Simulation summary

ZrHfO$_{4}$ (space group P$\bar{1}$), nitrogen in an interstitial position, an ordered alloy by DFT (r2SCAN) -> d$_{min}$(N–O), q = +3 1.27 Å
cubic TiSrO$_{3}$ (space group Pm$\bar{3}$m), nitrogen in an interstitial position by DD-RSH-CAM (remark: this charge state isn't settled) -> d$_{min}$(N–O), q = +3 1.23 Å, d$_{min}$(N–O), q = +2 1.33 Å, d$_{min}$(N–O), q = 0 1.30 Å, d$_{min}$(N–O), q = -1 1.41 Å
Al$_{2}$MgO$_{4}$ spinel, nitrogen incorporated on the oxygen sublattice by hybrid DFT (HSE06) -> d$_{min}$(N–O), q = +4 1.31 Å, N off-site displacement, q = +4 1.52 Å, d$_{min}$(N–O), q = +3 1.47 Å, N off-site displacement, q = +3 1.25 Å, d$_{min}$(N–O), q = +2 1.44 Å, N off-site displacement, q = +2 0.92 Å
monoclinic ZrO2 (space group P21/c), interstitial N by hybrid DFT (HSE06) -> d$_{min}$(N–O), q = +3 1.24 Å, d$_{min}$(N–O), q = +2 1.35 Å, d$_{min}$(N–O), q = +1 1.43 Å, d$_{min}$(N–O), q = -1 1.47 Å
cubic Y2O3 (space group Ia-3), interstitial N by DFT (r2SCAN) (remark: this charge state isn't settled) -> d$_{min}$(N–O), q = +1 1.27 Å
tetragonal perovskite TiBaO$_{3}$, nitrogen incorporated on the oxygen sublattice, on the 2c site with 2 Ti neighbours at a mean 1.99 Å by DD-RSH-CAM (remark: the perfect host is probably unstable at 0 K) -> d$_{min}$(N–O), q = +5 1.21 Å, N off-site displacement, q = +5 1.04 Å, d$_{min}$(N–O), q = +4 1.28 Å, N off-site displacement, q = +4 1.68 Å, d$_{min}$(N–O), q = +3 1.40 Å, N off-site displacement, q = +3 1.52 Å
TiZrPb$_{2}$O$_{6}$ (space group R3m), nitrogen incorporated on the oxygen sublattice, on the 9b site with 1 Zr + 1 Ti + 1 Pb neighbours at a mean 2.19 Å by DD-RSH-CAM -> d$_{min}$(N–O), q = +5 1.24 Å, N off-site displacement, q = +5 2.27 Å, d$_{min}$(N–O), q = +4 1.33 Å, N off-site displacement, q = +4 1.84 Å, d$_{min}$(N–Ti), q = -1 1.94 Å, N off-site displacement, q = -1 0.07 Å
α-TeO$_{2}$, nitrogen incorporated on the oxygen sublattice by DFT (r2SCAN) (remark: this charge state isn't settled) -> d$_{min}$(N–O), q = +5 1.24 Å, N off-site displacement, q = +5 2.31 Å, d$_{min}$(N–O), q = +2 1.31 Å, N off-site displacement, q = +2 0.35 Å
tetragonal PbTiO3 (space group P4mm), N on O's site, on the 2c site with 2 Ti neighbours at a mean 1.97 Å by DFT (r2SCAN) (remark: this charge state isn't settled) -> d$_{min}$(N–O), q = +3 1.26 Å, N off-site displacement, q = +3 0.21 Å
trigonal YOF, nitrogen in an interstitial position by hybrid DFT (HSE06) -> d$_{min}$(N–O), q = +3 1.26 Å, d$_{min}$(N–O), q = +2 1.36 Å, d$_{min}$(N–O), q = +1 1.47 Å, d$_{min}$(N–O), q = -1 1.46 Å
HfO2 (space group P42/nmc), N on O's site by DFT (r2SCAN) -> d$_{min}$(N–O), q = +5 1.26 Å, N off-site displacement, q = +5 1.30 Å, d$_{min}$(N–O), q = +4 1.35 Å, N off-site displacement, q = +4 0.32 Å, d$_{min}$(N–O), q = +3 1.42 Å, N off-site displacement, q = +3 1.49 Å
bixbyite In2O3 (space group Ia-3), N on O's site by DFT (r2SCAN) (remark: this charge state isn't settled) -> d$_{min}$(N–O), q = +3 1.30 Å, N off-site displacement, q = +3 0.86 Å, d$_{min}$(N–O), q = +2 1.41 Å, N off-site displacement, q = +2 0.79 Å, d$_{min}$(N–In), q = 0 2.14 Å, N off-site displacement, q = 0 0.11 Å
rutile SnO$_{2}$, nitrogen in an interstitial position by DFT (r2SCAN) -> d$_{min}$(N–O), q = +3 1.29 Å, d$_{min}$(N–O), q = +2 1.35 Å, d$_{min}$(N–O), q = +1 1.23 Å, d$_{min}$(N–O), q = 0 1.33 Å
YAG (Al$_{5}$Y$_{3}$O$_{12}$) (space group Ia$\bar{3}$d), nitrogen incorporated on the oxygen sublattice by DD-RSH-CAM -> d$_{min}$(N–O), q = +5 1.19 Å, N off-site displacement, q = +5 1.52 Å, d$_{min}$(N–O), q = +4 1.30 Å, N off-site displacement, q = +4 1.45 Å, d$_{min}$(N–Al), q = +1 1.90 Å, N off-site displacement, q = +1 0.28 Å
hexagonal La$_{2}$O$_{3}$ (space group P$\bar{3}$m1), nitrogen incorporated on the oxygen sublattice, on the 1a site with 6 La + 6 O neighbours at a mean 2.94 Å by DD-RSH-CAM (remark: this charge state isn't settled) -> d$_{min}$(N–O), q = +3 1.23 Å, N off-site displacement, q = +3 0.27 Å, d$_{min}$(N–O), q = +2 1.36 Å, N off-site displacement, q = +2 0.14 Å, d$_{min}$(N–La), q = 0 2.77 Å, N off-site displacement, q = 0 0.00 Å
argutite (GeO$_{2}$), nitrogen in an interstitial position by DD-RSH-CAM -> d$_{min}$(N–O), q = +1 1.17 Å, d$_{min}$(N–O), q = 0 1.27 Å, d$_{min}$(N–O), q = -1 1.36 Å